Al6Ru (No. 63), r2SCAN cell and atomic positions, with c > a > b by r²SCAN + SOC => Fermi velocity averaged over the Fermi surface 5.63 ×10⁵ m/s
InMgY (No. 189), after r2SCAN structural relaxation by r2SCAN meta-GGA => Fermi velocity averaged over the Fermi surface 4.89 ×10⁵ m/s
Ni9Ti2Zr (No. 166), after r2SCAN structural relaxation by r²SCAN + SOC => Fermi velocity averaged over the Fermi surface 3.76 ×10⁵ m/s
rock-salt zirconium nitride, after r2SCAN structural relaxation by DFT (PBEsol) => Fermi velocity averaged over the Fermi surface 10.5 ×10⁵ m/s
FeB-type HfSi (Pnma), r2SCAN structure, axes b < c < a by LAK => Fermi velocity averaged over the Fermi surface 5.86 ×10⁵ m/s
zirconium monoarsenide (ZrAs) (No. 225), after r2SCAN structural relaxation by LAK (remark: the lattice has imaginary phonons at 295 K in one or more functionals) => Fermi velocity averaged over the Fermi surface 8.01 ×10⁵ m/s
In4NiSr (No. 63), r2SCAN cell and atomic positions, with b > c > a by LAK => Fermi velocity averaged over the Fermi surface 8.39 ×10⁵ m/s
AgLuSi (No. 189), after r2SCAN structural relaxation by HSE06 hybrid DFT => Fermi velocity averaged over the Fermi surface 4.26 ×10⁵ m/s
bcc magnesium, after r2SCAN structural relaxation by LAK (remark: the lattice has imaginary phonons at 295 K in one or more functionals) => Fermi velocity averaged over the Fermi surface 12.8 ×10⁵ m/s
Al2Pd (No. 225), after r2SCAN structural relaxation by r2SCAN meta-GGA => Fermi velocity averaged over the Fermi surface 11.7 ×10⁵ m/s
rock-salt ZrC (Fm-3m), r2SCAN structure by r²SCAN + SOC => Fermi velocity averaged over the Fermi surface 6.93 ×10⁵ m/s
V3GeN (Cmcm), r2SCAN structure, axes a < c < b by r2SCAN meta-GGA (remark: a lower, magnetic state may exist) => Fermi velocity averaged over the Fermi surface 2.93 ×10⁵ m/s
V2H (I41/amd), r2SCAN structure by r2SCAN meta-GGA => Fermi velocity averaged over the Fermi surface 4.18 ×10⁵ m/s
B1 yttrium phosphide, after r2SCAN structural relaxation by r²SCAN + SOC => Fermi velocity averaged over the Fermi surface 5.97 ×10⁵ m/s
Heusler GaNi2Zr, after r2SCAN structural relaxation by HSE06 hybrid DFT (remark: the lattice has imaginary phonons at 295 K in one or more functionals) => Fermi velocity averaged over the Fermi surface 4.49 ×10⁵ m/s
Al8Cu4Lu (No. 139), after r2SCAN structural relaxation by r2SCAN meta-GGA => Fermi velocity averaged over the Fermi surface 7.04 ×10⁵ m/s
CaCoSi (No. 129), after r2SCAN structural relaxation by DFT (PBEsol) (remark: without dispersion, so weakly bound layers or chains may lie too far apart) => Fermi velocity averaged over the Fermi surface 4.56 ×10⁵ m/s
L12 Pd3Sc (No. 221), after r2SCAN structural relaxation by r²SCAN + SOC => Fermi velocity averaged over the Fermi surface 5.62 ×10⁵ m/s
La2PbPd2 (No. 127), after r2SCAN structural relaxation by r2SCAN meta-GGA => Fermi velocity averaged over the Fermi surface 5.24 ×10⁵ m/s
BaCu2Ga (R-3m), r2SCAN structure by HSE06 hybrid DFT => Fermi velocity averaged over the Fermi surface 9.08 ×10⁵ m/s
B2Cu5Pd5 (No. 216), after r2SCAN structural relaxation by HSE06 hybrid DFT => Fermi velocity averaged over the Fermi surface 5.58 ×10⁵ m/s
hcp Sr (P63/mmc), r2SCAN structure by r²SCAN + SOC => Fermi velocity averaged over the Fermi surface 4.63 ×10⁵ m/s
C2MoY (No. 62), r2SCAN cell and atomic positions, with c > a > b by r2SCAN meta-GGA => Fermi velocity averaged over the Fermi surface 4.39 ×10⁵ m/s
B2 HfRu (Pm-3m), r2SCAN structure by LAK => Fermi velocity averaged over the Fermi surface 8.26 ×10⁵ m/s